crystal	space group	case	functional	remark	result
Fr2HgF6	Fm-3m	neutral F vacancy, 36-atom cell, from the pure elements	MS-PBEl	doubtful: it includes the strain energy of another functional's geometry	energy of formation 0.3 eV
ordered Mg0.25Cd0.5Hg0.25Te	I-4	-	DFT (r2SCAN)	-	GH 13.95 GPa; polycrystalline Young's modulus (Hill) 37.47 GPa; elastic modulus C11 50.93 GPa; elastic modulus C12 34.33 GPa; elastic modulus C13 34.19 GPa; elastic modulus C33 50.62 GPa
ordered InGa0.5Al0.5S3	C2/c	(110) surface plane, slab thickness = 8.3 Å	HSE03	doubtful: it includes the strain energy of another functional's geometry	surface formation energy 0.4 J/m²
Pt4Cu	I4/m	-	MEAM (force field)	-	mean atomic volume 15 A^3/atom
Rh4Co	R-3m	(10-11) surface plane, slab thickness = 9.2 Å	PBEsol+DMFT	-	long-time d-shell moment in the paramagnet (maximum over sites) 1.107 μB; maximum short-time (τ = 0) d-shell moment 1.770 μB; mass enhancement factor 1.786
β′-MoO3	P21/c	Na substituting for Mo (6-fold site), 1 in 8	TASK	-	total magnetic moment per cell 5.002 μB; largest local spin magnetic moment μ_spin 1.300 μB
Cs3MgH5	I4/mcm	-	hybrid DFT (HSE06)	-	computed largest Eg near the Fermi energy 3.417 eV; computed E_gap (HOMO-LUMO) 3.417 eV
ordered Mg0.5Hg0.5SnP2	I-4	phosphorus-site arsenic (As_{P}), substitution level 1/16	DFT (r2SCAN)	-	lattice parameter along the a axis 5.926 Å; cell parameter along the c axis 11.56 Å; avg. dopant–NN distance (4 neighbors) 2.615 Å; ΔV/V (per-atom volumes) 0.660 %